Task: estimate the r²SCAN+rVV10 result for P4/nmm BiOBr(001) on P42/nmc ZrO2(001).
Answer: work of separation 0.218 J/m², shortest distance across 3.05 Å and interface dipole -0.0698 eV

Q: What does r²SCAN+rVV10 give for a RbF(100) (Fm-3m)/RbErS2(10-11) (R-3m) stack?
A: The work of separation is 0.248 J/m², the shortest distance across is 2.60 Å and the interface dipole is 0.0254 eV.